Simulation summary

r2SCAN meta-GGA gives B in place of Si at the interface of TiN(111) on Si(111) (0.65×10¹⁴ per cm²) (remark: an idealized interface; this method failed its lab check) a dopant-induced shift of the electron Schottky barrier of 0.05 eV.